First-principles data

MACE-MPA-0 (machine-learned potential) predicts that NbCo2Cu in P3m1 has a mean atomic volume of 13.3 Å^3/atom.

RPBE gives Ce2TiO6 in P-3m1 a computed band gap of 1.12 eV.